[GGA-PBEsol] YPt₂Ge₂ (P4/nmm, No. 129), external pressure of 12 GPa: ΔV/V = -7.526 %
[HSE] Ag₂PbSiO₄ (I4̄, No. 82), external pressure of 8 GPa: ΔV/V = -7.435 %
[r²SCAN+rVV10] ScGe₂SbTe₅ (P3m1, No. 156), external pressure of 3 GPa: ΔV/V = -5.744 %
[r²SCAN] YBa₂Ag₃O₆ (P4/mmm, No. 123), external pressure of 4 GPa: ΔV/V = -3.994 %